amorphous InGaZnO4, O atom (bonded to 2 Ga and 1 Zn; to 1 In, 2 Ga and 1 Zn without the defect; 3.83 Å from the defect) at interstitial H (charge -1; as a hydroxyl; nearest metals Ga at 2.4 Å, Ga at 2.5 Å, Zn at 2.8 Å, Ga at 2.9 Å and Ga at 3.1 Å) by r²SCAN (remark: such values missed their lab check; a learned potential made the glass; metals trap two of the electrons, and in HSE06 such forms are almost never as stable as charge +1) => C_Q(¹⁷O) 5.10 MHz, ηQ 0.41
aqueous conversion of [Zr(NH2O)(OH)3(H2O)2] (distorted pentagonal bipyramidal, singlet, ligand bound by 1 O on N and 1 amine N) to [Zr(NH2OH)(OH)4(H2O)] (octahedral, singlet, ligand bound by 1 O on N, protonated at amine N), balanced by liquid water; ligand, in any protonation state: hydroxylamine by ωB97M-V/SMD//B3LYP-D4 with no outer waters (remark: not checked against measurements) => standard Gibbs energy change (ΔG°, 25 °C) -4.1 kJ/mol
CH3CH(CH3)CH3/Ru(10-11) adsorption system by rev-vdW-DF2 => ΔZPVE on adsorption -0.04 eV, q_Bader(ads) 0.01 e, adsorption-induced work function change at a coverage of one adsorbate per 0.93 nm² -0.64 eV, upper end of the adsorbate's harmonic vibrational spectrum 3009 1/cm
aqueous C2H4O7P2⁴⁻, singlet, protonated at alcohol O; ligand, in any protonation state: 1-hydroxyethane-1,1-diphosphonate by B3LYP-D4/C-PCM with no outer waters => O–H bond length for the most positively charged H 0.977 Å, ZPE correction 216.3 kJ/mol
clean (110) facet of W, AlCl3 adsorbed on a full inhibitor layer of aniline (bound by aniline → C6H6N* + ½ H2; 2.0 per nm²), less one molecule per cell,, at a gas pressure of 10 Pa, in a 1.48 nm² simulation cell by transition-state theory on optB88-vdW//r2SCAN+rVV10 (remark: not checked against measurements; with estimated vibrations) => log10 of the equilibrium fractional coverage by the intact molecule at 250 °C, ignoring reactions 0.0
conversion of adsorbed MoOF4 and adsorbed hydrogen into adsorbed MoOF3 and adsorbed HF on Mo(110) by RPBE//rev-vdW-DF2 (remark: the saddle is only one stage's, and another may be higher; DFT didn't follow the whole path) => activation energy relative to the separately adsorbed reactants 1.54 eV
HBr/fluorinated m-HfO2(-111) (18.3 F nm⁻²), adsorbed without dissociation, 0.76/nm² by r2SCAN+rVV10 (remark: the surface is metastable, as it has a lower form) => surface distortion energy 0.11 eV, adsorbate contribution to the deformation energy 0.00 eV, interaction energy between the distorted adsorbate and distorted surface -0.48 eV, non-local van der Waals contribution to the adsorption energy -0.19 eV, ΔZPVE upon adsorption 0.05 eV, highest normal-mode wavenumber of the adsorbate in the harmonic approximation 2598 1/cm
gaseous Ni(CO)2(NCMe), name: (acetonitrile)dicarbonylnickel by ωB97X-D3(BJ) => q_Hirshfeld(Ni) -0.03 e, Hirshfeld group charge per coordinated carbonyl -0.08 e, Hirshfeld charge on the acetonitrile ligand 0.19 e